crystal; symmetry; theory; result
Sr2AuZn; R3m, No. 160; r2SCAN; lowest zone-centre optic mode frequency (negative when imaginary) 68.40 cm-1
AcKSe2; R-3m, No. 166; PBEsol; "lowest zone-centre optic mode frequency (negative when imaginary) 84.94 cm-1; average ε∞ 5.100; mean long-wavelength refractive index 2.258; birefringence (ne − no) -0.292"
CsKPdC2; P3m1; MACE-MPA-0 (machine-learned potential); lowest zone-centre optic mode frequency (negative when imaginary) 27.30 cm-1
Cs2PdH6; Fm-3m, No. 225; r2SCAN+D3(BJ)-ATM; "lowest zone-centre optic mode frequency (negative when imaginary) 59.67 cm-1; average ε∞ 2.716; mean long-wavelength refractive index 1.648; birefringence (ne − no) 0.000"